Computed values

ZnRuO4 in No. 13, point defect O(i)
functional: r2SCAN
binding energy of one added O atom: -1.91 eV
volume that one added O atom takes up: 9.2 Å³
change of the cell's net moment with one O atom added: 0.01 μB

Mn3Fe2Ge3 in No. 193, point defect O(i)
functional: r2SCAN
binding energy of one added O atom: 2.47 eV
volume that one added O atom takes up: 6.7 Å³
change of the cell's net moment with one O atom added: 1.32 μB

α-Zr5Si4, point defect O(i)
functional: r2SCAN
binding energy of one added O atom: 3.52 eV
volume that one added O atom takes up: 7.7 Å³
change of the cell's net moment with one O atom added: 0.00 μB

Co24Pt5 in No. 217, point defect O(i)
functional: r2SCAN
binding energy of one added O atom: 0.81 eV
volume that one added O atom takes up: 8.5 Å³
change of the cell's net moment with one O atom added: 1.05 μB